Simulation summary

| crystal | symmetry | system | functional | E_form (mid-gap Fermi level, growth conditions favoring the defect) [eV] | midgap interstitial formation energy E_form relative to the elemental phase [eV] |
|---|---|---|---|---|---|
| Zn₃TeS₂ | Cc | magnesium interstitial defect (Mgᵢ) | the study of a defect (r2SCAN, against HSE06's band edges) | 2.26 | 0.87 |